- CdCuS2 (P3m1), (11-20) surface, 5.7 Å film: PBE (remark: doubtful: it includes the strain energy of another functional's geometry) E_surf 0.34 J/m²
- (010) PtPdTe₄ surface (#14), 9.9 Å thick: LAK (remark: doubtful: it includes the strain energy of another functional's geometry) E_surf -0.02 J/m²
- (10-10) w-BN surface, 8.8 Å thick: PET-MAD-S 1.6 (machine-learned potential) E_surf 2.17 J/m²
- (11-20) TiMoC surface (#156), 6.0 Å thick: PET-OMAD-S (machine-learned potential) E_surf 3.33 J/m²
- (11-20) ordered MgTe₀.₂₅Se₀.₇₅ surface (#160), 4.3 Å thick: PBE E_surf 0.32 J/m²
- (100) ordered InSe₀.₅S₀.₅ surface (#31), 6.0 Å thick: RPBE (remark: doubtful: it includes the strain energy of another functional's geometry) E_surf 0.36 J/m²
- hcp Co (P63/mmc), (0001) surface, 6.0 Å film: PBE E_surf 2.15 J/m² [expt.: Co (β (HCP), P63/mmc): mean surface energy 2.1 J/m²]
- Mg2SnO4 (Pbam), (100) surface, 7.8 Å film: PBEsol+D3 (remark: doubtful: it includes the strain energy of another functional's geometry) E_surf 1.99 J/m²
- (001) Ni₂Cu₃ surface (#71), 19.0 Å thick: PBE E_surf 2.30 J/m²
- (11-20) PbSbAsO₆ surface (#149), 7.8 Å thick: vdW-DF (remark: doubtful: it includes the strain energy of another functional's geometry) E_surf 0.86 J/m²
- (100) Ti₃Pt₂NiGe₃ surface (#119), 6.2 Å thick: r2SCAN (remark: doubtful: it includes the strain energy of another functional's geometry) E_surf 2.16 J/m²
- CdHg4Se5 (I-4m2), (100) surface, 4.4 Å film: PET-MAD-S 1.6 (machine-learned potential) E_surf 0.20 J/m²
- (110) FeCoPtNi surface (#25), 4.2 Å thick: EAM (force field) E_surf 2.25 J/m²
- perovskite BaZrS3 (Pnma), (001) surface, 3.5 Å film: MACE-MPA-0 (machine-learned potential) E_surf 0.72 J/m²
- (110) Hf₂PtCu surface (#123), 4.7 Å thick: r2SCAN E_surf 1.77 J/m²
- (110) CoPdNi surface (#107), 5.5 Å thick: PBE (remark: doubtful: it includes the strain energy of another functional's geometry) E_surf 2.10 J/m²